Computed values

| formula | space group | method | DOS near EF (about ±0.4 eV) [states/eV per atom] |
|---|---|---|---|
| ordered CuBa0.5Sr0.25Ca0.25Bi | C2/m, #12 | r2SCAN | 0.168 |